bare Mo(110) surface, reaction GaMe3 → GaMe2* + Me* (GaMe3 = trimethylgallium), 1.12 nm² supercell | RPBE//r²SCAN+rVV10 (remark: not checked against measurements) | reaction energy (from the separated reactants to the adsorbed products): -1.20 eV
bare W(110) surface, reaction Hf(NO3)4 → HfN4O12* (with its ring open) at a full inhibitor layer of acetic acid (bound by AcOH → C2H3O2* + ½ H2; 7.4 per nm²), less one molecule per cell,, 1.48 nm² supercell | r²SCAN+rVV10 (remark: not checked against measurements; the inhibitors move aside, over an unknown barrier) | reaction energy (from the separated reactants to the adsorbed products): -2.59 eV
vitreous InGaZnO4, reaction Zn-O + H2O → Zn-OH + H-O of one molecule with one Zn-O bond, at one 1.99 Å bond picked for a low product, with the attacked Zn bonded to 4 O, and the leaving O to 1 Ga, 1 Zn and 1 In at angles of 100° and 116° to the bond | PBE0-D3(BJ) on r²SCAN+rVV10 geometries (remark: the same calculation in r2SCAN+rVV10 missed its lab check on reaction energies; a learned potential made the glass; other bonds change too; the search is unsure in glasses with a metal; the molecule falls apart with no barrier; includes a lasting rearrangement of the glass) | reaction energy (from the free gas and the empty glass, negative if favourable): -0.54 eV
borophosphosilicate glass with three B and two P to 14 Si (modelled as Si28B6P4O75), reaction P-O + H2 → P-H + H-O of one molecule with one P-O bond, at one 1.56 Å bond picked for a low transition state, with the attacked P bonded to 4 O, and the leaving O to 1 P and 1 Si at an angle of 152° to the bond | rev-vdW-DF2 on r²SCAN+rVV10 geometries (remark: the same calculation in r2SCAN+rVV10 missed its lab check on reaction energies; the glass is a bond-switching model; other bonds change too) | reaction energy (from the free gas and the empty glass, negative if favourable): 0.49 eV
scission of surface-bound CC(O)O into surface-bound CO2 and a carbon adatom on Ir(211) | RPBE//rev-vdW-DF2 (remark: not checked against measurements) | reaction energy (each species adsorbed separately): -0.29 eV
OH-terminated amorphous SiO2 (4.1 OH nm⁻²), reaction [C4H11O2Si]* + Ru(tmm)(CO)3 → [C4H11O2Si]Ru(tmm)(CO)2* + CO (Ru(tmm)(CO)3 = tricarbonyl(trimethylenemethane)ruthenium) at a full inhibitor layer of butyltrihydroxysilane (bound by Si(nBu)(OH)3 + H* → SiC4H11O2* + H2O; 2.8 per nm²), 1.45 nm² supercell | optB88-vdW//r²SCAN+rVV10 (remark: not checked against measurements; one patch of a glass that a learned potential made; the slab has a lower form) | reaction energy (from the separated reactants to the adsorbed products): 0.37 eV
reaction SiHCH3* → CH3* + SiH* on Si/Ti-terminated C54-TiSi2(131) (axes a < b < c) | r²SCAN+rVV10//rev-vdW-DF2 (remark: not checked against measurements) | reaction energy (each species adsorbed separately): 0.29 eV
Mo(C6H6)* → Mo* + C6H6* on the Si-terminated (110) surface of Mo3Si | RPBE//rev-vdW-DF2 (remark: this method puts whole depositions too far uphill) | reaction energy (each species adsorbed separately): 1.53 eV
the reaction cyclo[CH(CH2CH3)CH2CH2CH2CH2]* → cyclo[C(CH2CH3)CH2CH2CH2CH2]* + H* on Ru(10-15) | rev-vdW-DF2 (remark: not checked against measurements) | reaction energy (each species adsorbed separately): -0.37 eV
amorphous Si3N4 with 4.3 NH2 and 4.3 NH per nm², reaction N-H* + MoCl5 → N-MoCl4* + HCl at a full inhibitor layer of 2,2,6,6-tetramethyl-3,5-heptanedione (enol) (bound by Hthd + NH2* → C11H19O2* + NH3; 1.7 per nm²), 1.16 nm² cell | optB88-vdW//r²SCAN+rVV10 (remark: not checked against measurements; its edge-sharing tetrahedra may be unusually reactive; one patch of a glass that a learned potential made; the slab has a lower form) | reaction energy (from the separated reactants to the separated products): 0.96 eV
bond-breaking step that turns adsorbed CH2CCHCC into adsorbed CHCCHCC plus hydrogen adatom on Al/Ni-terminated NiAl(110) | optB88-vdW//rev-vdW-DF2 (remark: not checked against measurements) | reaction energy (each species adsorbed separately): 0.75 eV
Cl-terminated Si0.5Ge0.5(100)-(2×1) (one Cl per dimer atom), reaction Cl* + AsH3 → AsH2* + HCl, 1.22 nm² supercell | ωB97M-V//r²SCAN+rVV10 (remark: not checked against measurements; one random arrangement of the alloy) | reaction energy (from the separated reactants to the adsorbed products): 0.19 eV | reaction energy (from the separated reactants to the separated products): 0.24 eV | desorption energy of the gaseous product: 0.06 eV